| compound | functional | E − E_start [eV] |
|---|---|---|
| Si: silicon with 1 As and 1 C added, and 3 Si removed, structure 48d9d9 | DFT-r2SCAN | -0.62 |